{"formula": "ScMnRuSi₂(100)", "sg": "I4̄m2", "case": "thickness t = 7.7 Å", "xc": "HSEsol", "calculated E_gap [eV]": 0.00}
{"formula": "hexagonal BaBr2", "sg": "P-62m", "case": "(10-10) surface, 7.3 Å film", "xc": "r²SCAN", "calculated E_gap [eV]": 5.15}
{"formula": "ScAgP₂Se₆", "sg": "P3̄1c", "case": "free-standing 2D crystal, thickness of 4 layers", "xc": "DFT-LDA", "remark": "doubtful: the cell may not be fully relaxed", "calculated E_gap [eV]": 1.57}
{"formula": "EuIrSn₂(010)", "sg": "Cmcm", "case": "thickness t = 16.5 Å", "xc": "HSE", "calculated E_gap [eV]": 0.00}
{"formula": "Ir3Co4Pt", "sg": "P4mm", "case": "(110) surface, 3.7 Å film", "xc": "r²SCAN", "calculated E_gap [eV]": 0.00}
{"formula": "BaIrNiCu", "sg": "R3m", "case": "(11-20) surface, 6.3 Å film", "xc": "HSE", "calculated E_gap [eV]": 0.00}
{"formula": "ilmenite-type ZnSiO3", "sg": "R-3", "case": "(11-20) surface, 4.8 Å film", "xc": "r2SCAN+D3(BJ)-ATM", "calculated E_gap [eV]": 3.41}
{"formula": "CeY₃Rh₄P₄", "sg": "C2", "xc": "HSE", "calculated E_gap [eV]": 0.00}
{"formula": "CoPdNi2", "sg": "I-4m2", "case": "(100) surface, 7.1 Å film", "xc": "HISS", "calculated E_gap [eV]": 0.00}
{"formula": "PdNiSn2", "sg": "P-3m1", "case": "(10-10) surface, 3.5 Å film", "xc": "BEEF-vdW", "calculated E_gap [eV]": 0.00}
{"formula": "SnTiNb₂S₈", "sg": "C2", "case": "free-standing 2D crystal, thickness of 2 layers", "xc": "r2SCAN+D3(BJ)", "calculated E_gap [eV]": 0.00}
{"formula": "NaLiWO₄", "sg": "R3", "xc": "evGW@r2SCAN", "remark": "doubtful: the k-mesh, or the interpolation on it, may be too coarse", "calculated E_gap [eV]": 7.90}
{"formula": "ZrTi₄(001)", "sg": "I4/m", "case": "thickness t = 8.3 Å", "xc": "r²SCAN", "calculated E_gap [eV]": 0.00}
{"formula": "AuAg₂(100)", "sg": "Immm", "case": "thickness t = 8.5 Å", "xc": "HSE", "calculated E_gap [eV]": 0.00}
{"formula": "SnHfBr6", "sg": "C2/m", "xc": "sX-LDA", "calculated E_gap [eV]": 2.63}
{"formula": "AgZnGa", "sg": "I4mm", "xc": "HSE", "calculated E_gap [eV]": 0.00}
{"formula": "Be₂Mg₅ZnS₈", "sg": "C2", "xc": "r²SCAN", "calculated E_gap [eV]": 3.90}
{"formula": "Zn3Hg2Se2Te3", "sg": "Cm", "xc": "OFR2", "calculated E_gap [eV]": 0.30}
{"formula": "YPt₂Sn", "case": "film, in (101̄0) orientation,, thickness ~12 Å, Au replacing the outermost Pt atoms", "xc": "HISS", "calculated E_gap [eV]": 0.00}
{"formula": "LaYRhCu", "case": "film, in (110) orientation,, thickness ~10 Å, Sc replacing the outermost La atoms", "xc": "r²SCAN", "calculated E_gap [eV]": 0.00}
{"formula": "ScGaN₂", "sg": "R3̄m", "xc": "GGA-PBEsol", "calculated E_gap [eV]": 1.35}
{"formula": "Sc₃HfCu₂", "sg": "P4/mmm", "xc": "HSE", "calculated E_gap [eV]": 0.00}
{"formula": "MgTiN₂(112̄0)", "sg": "R3̄m", "case": "thickness t = 13.5 Å", "xc": "HSE", "calculated E_gap [eV]": 1.65}
{"formula": "SrRh2Sn2", "sg": "I4/mmm", "case": "(100) surface, 4.4 Å film", "xc": "HISS", "calculated E_gap [eV]": 0.00}
{"formula": "layered perovskite potassium tetrafluoronickelate(II)", "case": "(001) facet, thickness t = 19.4 Å", "xc": "sX-LDA", "remark": "not the ground state", "calculated E_gap [eV]": 7.20}
{"formula": "Mg₄S₂SeTe", "sg": "P4mm", "xc": "HSE", "calculated E_gap [eV]": 1.82}
{"formula": "Cd₅S₂Se₃(100)", "sg": "Imm2", "case": "thickness t = 8.5 Å", "xc": "HSEsol", "calculated E_gap [eV]": 2.31}
{"formula": "Al5As3Sb2", "sg": "Imm2", "case": "(010) surface, 10.4 Å film", "xc": "HSE", "calculated E_gap [eV]": 1.14}
{"formula": "CoPtNi₂Al₄(110)", "sg": "P4mm", "case": "thickness t = 8.1 Å", "xc": "HSE", "calculated E_gap [eV]": 0.00}
{"formula": "PtSbSe", "sg": "Pmn21", "case": "(110) surface, 9.6 Å film", "xc": "r2SCAN+D3(BJ)", "calculated E_gap [eV]": 0.00}
{"formula": "Ge₂TeS₃", "sg": "C2", "xc": "r²SCAN", "calculated E_gap [eV]": 1.88}
{"formula": "BaNi2Ga2", "sg": "I4/mmm", "case": "(100) surface, 8.3 Å film", "xc": "HSE", "calculated E_gap [eV]": 0.00}